Crystal	Case	Functional	Remark	Solute segregation energy to the energetically preferred site from a substitutional site in bulk CuAl$_{2}$ (negative if bound) [eV]
molybdenum substituted for aluminum at the (112)[1$\bar{1}$0] symmetrical tilt grain boundary in theta-CuAl$_{2}$	1 solute atom per 0.83 nm²	RPBE	not checked against measurements	-0.70
Co-for-Cu substitution at the Al-terminated θ-CuAl$_{2}$(001) ∥ 2L graphene CSL interface	one solute in every 1.08 nm², 3:20 surface cells coincident, 15° twist, graphene lattice strained by 3.5% and -0.4%	RPBE+D4	not checked against measurements; an idealized interface, with no sites tried inside the graphene; its dispersion energy is unsure; its electronic state is unsure	-0.12
P substituting for Al at the coincidence interface of Al-terminated θ-CuAl2(001) with Ti(0001)	1 solute per 1.08 nm², 3:15 surface unit cell match, twist angle 15°, Ti strain 0.1% and -3.6%	r2SCAN	not checked against measurements; an idealized interface, with no sites tried inside the Ti; the partner has distorted; may depend strongly on the coverage; the host has moments that may be an artifact; the interface was relaxed in a higher electronic state; the solute relaxes over 1 Å off that site	-1.46
Ru substituting for Cu at the coincidence interface of Al-terminated θ-CuAl2(001) with Ta-terminated WC-type TaN(0001)	one solute atom per 1.08 nm², matched at 3:15 surface cells, rotated by 15°, TaN strained by 0.1% and -3.7%	RPBE	not checked against measurements; an idealized interface, with no sites tried inside the TaN	-0.56